DFT results

slab model of the monoclinic ZrO₂ (-111) surface (P21/c, free-standing, 6 cation layers), bare, doped with 1 Al for Zr and 1 F for O per 44 Å² cell, dopants in the outermost cation layer
functional: one-shot HSE06 on r2SCAN+rVV10 orbitals and geometries
remark: not checked against measurements
solution energy (taking up corundum and HF and giving off monoclinic ZrO2 and H2O): -0.527 eV per Al